- C11H12N4 (space group C2/c): r2SCAN+rVV10 shifted to the HSE06 gap refractive index n for 589 nm light polarised at 35° to the c axis 1.54, refractive index at 589 nm for light polarized at 35° to a 1.84, n (E ∥ b, λ = 589 nm) 1.90
- Ni4Si3Th2Zn (space group P-4m2): DFT-r2SCAN real part of the dielectric function at 633 nm 1.9, imaginary permittivity ε″ at 633 nm 19
- Cl6CsPuSr (space group P-31c): r2SCAN+rVV10 formation energy from the elements -2.57 eV atom⁻¹
- CuGaV (space group I4mm): DFT-r2SCAN minimum Cu–Ga interatomic distance 2.61 Å, minimum V–V interatomic distance 2.64 Å
- CeLaNa2O12Ti4 (space group C2): r2SCAN+U shifted to the HSE06 gap computed absorption edge offset above Eg 0.10 eV, direct absorption onset at α = 10 μm⁻¹ 4.50 eV, direct optical absorption coefficient α at λ = 589 nm 0.00 per μm, ideal solar cell efficiency for a 0.5 μm thick absorber with direct absorption only 15.3 %
- Ba2GaPd4Sn3 (space group P-4m2): DFT-r2SCAN real part of the dielectric function at 633 nm -10, imaginary permittivity ε″ at 633 nm 9.9
- Ca3Fe3O14SbSi2 (space group P321): r2SCAN+U per-atom electron population of the occupied Fe(3d) states 5.7, occupied Fe 3d band center relative to the valence band maximum -5.09 eV, per-atom electron population of the occupied Sb(5s) states 0.7, occupied Sb 5s band center relative to the valence band maximum -7.60 eV, per-atom electron population of the occupied Sb(5p) states 1.0, occupied Sb 5p band center relative to the valence band maximum -4.33 eV
- Y2Au5Ga3 (space group Cmc21): DFT-r2SCAN ⟨V_Bader⟩(Y) 15.2 Å³, ⟨V_Bader⟩(Au) 23.6 Å³, ⟨V_Bader⟩(Ga) 14.8 Å³
- ordered Cs0.5K0.5GaH4 (space group R-3): DFT-r2SCAN ΔE_hull 14 meV per atom, E_coh 2.41 eV atom⁻¹, density ρ 2.40 g/cm3
- Ba3In4Ge2 (space group C2/m): DFT-r2SCAN per-atom electron population of the occupied Ge(4s) states 1.4, barycentre of the filled part of the Ge 4s band referenced to the Fermi energy -8.44 eV, per-atom electron population of the occupied Ge(4p) states 3.3, barycentre of the filled part of the Ge 4p band referenced to the Fermi energy -2.25 eV
- Ag5Cl5Hg4P8 (space group C2/m): DFT-r2SCAN mh* along a 1.1 m0, m*h,b 1.7 m0, hole effective mass mh* normal to the (001) plane 3.1 m0
- GaS6Y3 (space group Cmc21): DFT-r2SCAN ⟨V_Bader⟩(Y) 14.7 Å³, ⟨V_Bader⟩(Ga) 12.8 Å³, ⟨V_Bader⟩(S) 28.7 Å³
- AuBrCs4F2 (space group I4/mmm): r2SCAN+rVV10 shifted to the HSE06 gap refractive index at 589 nm (E ⊥ c) 1.82, refractive index for 589 nm light polarised parallel to the c-axis 1.84
- AlSn2Y2 (space group Immm): DFT-r2SCAN V/N 25.4 A^3/atom
- GaPd4Si3Y2 (space group P-4m2): DFT-r2SCAN compression modulus 138 GPa
- C5HfZr5 (space group C2/m): DFT-r2SCAN CIELAB lightness 73, CIELAB a* 3, b* 6, C* value in CIELAB color space 7
- TaWAl6 (space group P4/mmm): DFT-r2SCAN rigidity modulus 98.0 GPa, modulus of elasticity 242 GPa, transverse contraction ratio 0.23, density ρ 7.16 g/cm3, inverse volume compressibility 150 GPa, A^U 0.99
- NdRu4Sb12 (space group Im-3): DFT-r2SCAN interband contribution to ε2 at 0.5 eV 11, interband contribution to ε2 at 0.75 eV 3.5, interband contribution to ε2 at 1 eV 8.0, interband contribution to ε2 at 1.25 eV 24, interband contribution to ε2 at 1.5 eV 17, interband contribution to ε2 at 2 eV 19
- AlMgZr2 (space group P4/mmm): DFT-r2SCAN magnesium electric field gradient (Vzz) -1.80 ×10²¹ V/m², ηQ(Mg) 0.00, Mg quadrupolar coupling constant CQ (absolute value) 8.66 MHz, frequency of the uppermost Mg NQR line 2.60 MHz, zirconium electric field gradient (Vzz) -0.78 ×10²¹ V/m², ηQ(Zr) 0.00
- BaGe2RhRu (space group I-4m2): DFT-r2SCAN V/N 21.1 A^3/atom
- C15H13ClNO2PSe (space group P-1): r2SCAN+rVV10 computed minimum direct band gap 3.09 eV
- PuRb2Se6U (space group Fm-3m): r2SCAN+rVV10 wavelength at the reflectance minimum 630 nm, reflectivity at the dip 20 %
- Al3Ca2Ni (space group P63/mmc): DFT-r2SCAN calcium electric field gradient (Vzz) 1.42 ×10²¹ V/m², ηQ(Ca) 0.00, Ca quadrupolar coupling constant CQ (absolute value) 1.40 MHz, frequency of the uppermost Ca NQR line 0.299 MHz, nickel electric field gradient (Vzz) 1.96 ×10²¹ V/m², ηQ(Ni) 0.00
- O7Y2Zr2 (space group P21): DFT-r2SCAN VB1–VB2 splitting 0.00 eV
- Ir2Mg6Zn (space group P42/mnm): DFT-r2SCAN computed energy band gap 0.00 eV
- Br6PbRbSc (space group P-31c): r2SCAN + SOC spin-splitting energy ΔE (VB) 0.00 meV, valence-band linear Rashba/Dresselhaus spin-splitting coefficient 0.00 eV Å, conduction-band spin splitting 0.00 meV, conduction-band spin-splitting constant α 0.00 eV Å
- AlNi4Si3Zr2 (space group P-4m2): DFT-r2SCAN compression modulus 179 GPa
- F2O6PtS2 (space group P-3): r2SCAN+rVV10 compression modulus 24 GPa
- O4PaTi (space group P2/c): DFT-HSE06 computed minimum direct band gap 1.48 eV, computed band gap in the presence of spin-orbit coupling 1.40 eV
- Sc4Ag3Au2 (space group P-3m1): DFT-r2SCAN rigidity modulus 20.2 GPa, modulus of elasticity 56.5 GPa, transverse contraction ratio 0.40, density ρ 8.50 g/cm3, inverse volume compressibility 91.4 GPa, A^U 3.1
- C13H8Cl2O (space group C2/c): r2SCAN+rVV10 Pugh ratio (K/G) 2.00, speed of longitudinal sound waves 3.67 km s⁻¹, transverse sound velocity 2.01 km s⁻¹, average acoustic velocity 2.24 km s⁻¹, Debye temp. 302 K, κph,min 0.87 W/(m·K)
- La6RhSb2 (space group P-62m): r2SCAN+rVV10 d ln M/d ln V 3.84, inverse volume compressibility 48.8 GPa